[r2SCAN meta-GGA] CrNi6Cu (P4/mmm): mean spins within spheres (Cr) = 2.37 μB